Simulation summary

We ran r²SCAN+rVV10 on the reaction AcOH → OAc* + H* (by O-H scission; AcOH = acetic acid) on Cu2O(100) with 5.6 bridging OH/nm² (model of native copper oxide) (in-plane cell area 1.43 nm²) and found that its Bader charge of the reacting Cu atom at the transition state is 0.69 e and its Bader charge of the reacting H atom at the transition state is 0.65 e. We ran ωB97M-V//ωB97X-D3(BJ) on the gas-phase dissociative ionization e⁻ + GaMe(Me-amd) → Ga(Me-amd) + CH3⁺ + 2 e⁻ (Me-amd: N,N'-dimethylacetamidinato) (remark: not checked against measurements) and found that its thermochemical threshold energy at 0 K is 10.98 eV.